First-principles data

With GGA-PBEsol, we obtain for the (010) surface of Cd4HgSe2Te3 (R3m) (4.5 Å film) an electron affinity of 3.63 eV.
With PET-OMat-S (machine-learned potential), we obtain for Ta3WMo8 (Immm, #71) a lowest optical phonon at the zone centre (negative if imaginary) of 126.2 cm⁻¹.
Calculations on a (11-20) slab of Si4C (R-3m, #166) (7.0-Å-thick slab) with AM05 (remark: doubtful: it includes the strain energy of another functional's geometry) yield a surface energy of 1.04 J/m2.
With N12, we obtain for the (101) surface of Mg5Pt3 (I4/mcm) (7.0 Å film) (remark: doubtful) a density of states within about 0.2 eV of the Fermi level of 0.380 states/eV per atom.
With TPSS, we obtain for the C(O) defect (next to 3 Al) in MgAl2O4 (Cmcm, #63) (1 out of 24) a net spin moment of the cell of 2 μB and a largest spin moment on one atom of 0.758 μB.
Calculations on a (110) slab of Ca2AgIn (Fm-3m, #225) (10.5-Å-thick slab) with v2-sregTM yield a work function of 3.23 eV.
Calculations on a (100) slab of Ta2Ge (Pnma, #62) (10.2-Å-thick slab) with GGA-PBEsol yield a work function of 3.76 eV.
Calculations on a (001) slab of Ta6W5Ru (Immm, #71) (6.8-Å-thick slab) with r²SCAN yield a density of states within about 0.2 eV of the Fermi level of 0.997 states/eV per atom.